Computed values

## fluorite-type FeSi2, (111) plane strained biaxially by +1%
WC results
DOS near EF (about ±0.2 eV): 0.862 states/eV per atom
⟨vF⟩: 4.054 10⁵ m/s